- PtSr3 [P6322]: DFT (r2SCAN) magnetic moment 0.00 μB/atom
- MoO2Sc [P2/c]: DFT (r2SCAN) magnetic moment 0.00 μB/atom
- O12Rb2Si4U [P-1]: r2SCAN+rVV10 magnetic moment 0.00 μB/atom
- CIn2Sc4 [I4/mmm]: DFT (r2SCAN) (remark: the magnetic order is undecided) magnetic moment 0.06 μB/atom
- CoAsS [Pca21]: r2SCAN+rVV10 magnetic moment 0.00 μB/atom
- BaGd2NiO5 [Immm]: hybrid DFT (HSE06) magnetic moment 0.00 μB/atom
- L21 AlCo2Nb: DFT (r2SCAN) magnetic moment 0.50 μB/atom [lab value: saturation moment per atom 0.338 μB (at 4.2 or 5 K)]
- B2MoNi [Pnma]: DFT (r2SCAN) magnetic moment 0.00 μB/atom